Tl₂ZnGeS₄ (space group I4̄2m) by r²SCAN => mean atomic volume 24.0 Å³ per atom